Within MS-PBEl, SrHOCl [P63mc] (biaxial ε_∥ = +2.25%, (11-20) plane) (remark: doubtful) is found to have a hole mass (harmonic mean over directions) of 2.263 m_e.
Within r2SCAN, Y4Zn2Al [R-3m] (on the lattice of Ca4Zn2Al) is found to have a density of states within about 0.2 eV of the Fermi level of 1.051 states/eV per atom.
Within LDA, Sn2InNi9 [P4/mmm] is found to have a density of states within about 0.4 eV of the Fermi level of 1.087 states/eV per atom and a largest spin moment on one atom of 0.001 μB.
Within PBEsol, Zr3Ru3Si2Ge [P-62m] (P-62m order with 42% unlike pairs) is found to have a volume of 15.8 Å³ per atom.
Within r2SCAN, AlGa5N2Sb4 [C2] is found to have a density of 5.799 g/cm³, a mean distance to the nearest neighbour of 2.210 Å, a lattice constant a of 16.14 Å, a lattice constant b of 5.681 Å, a lattice constant c of 5.560 Å and a β of the conventional cell of 90.42 °.
GaFe8N4 [I4/m] was studied in HSE06, where its largest spin moment on one atom equals 3.156 μB.
CdSb2 [Pa-3] was studied in HSE06 (remark: doubtful: it includes the strain energy of another functional's geometry), where its energy relative to the I4122 structure equals 247.2 meV/atom.
Within PBEsol, Zn2Mg2SiGeO8 [Cm] (at 12 GPa) is found to have a longest distance from Mg to its first shell of neighbours of 2.146 Å and a change in volume of -12.63 %.
PbAgLa2 [Fm-3m] was studied in SG4, where its elastic constant C44 equals 23.81 GPa, its Poisson's ratio (Hill average) equals 0.378, its longitudinal speed of sound in a polycrystal equals 2.978 km/s, its transverse speed of sound in a polycrystal equals 1.321 km/s and its elastic Debye temperature equals 144.8 K.
Within SevenNet-0 (machine-learned potential), KSeO2F (potassium fluoroselenite) [P21/m] is found to have a volume of 20.1 Å³ per atom.
Within LDA, C4H10Br2CuN10 [P-1] (at 8 GPa) (remark: doubtful) is found to have a hole mass (harmonic mean over directions) of 4.319 m_e.
breathing pyrochlore Cr4InCuSe8 (AFM ↑↑↓↓) was studied in PBEsol, where its largest spin moment on one atom equals 2.786 μB and its energy relative to the parallel start equals 32.25 meV per Cr atom.
Within PET-OMat-S (machine-learned potential), Au (gold) (uniaxial strain ∥ [110]: +2.4%, transverse dimensions constant) is found to have an energy relative to the unstrained cell of 4.128 meV/atom and a uniaxial stress, positive in tension of 2.873 GPa.
Within r2SCAN+D3(BJ), PbZn2Te4 [I-42m] is found to have a density of states within about 0.2 eV of the Fermi level of 0.202 states/eV per atom.
Within r2SCAN+D3(BJ), K2CdTiO4 [I-4] is found to have a formation energy of -2.29 eV per atom.
BiSn2Cu6Sb [P-6m2] was studied in r2SCAN, where its reflectance at 589 nm equals 74.44 %, its refractive index at 589 nm equals 1.823, its refractive index at 193 nm equals 0.866 and its extinction coefficient at 193 nm equals 2.081.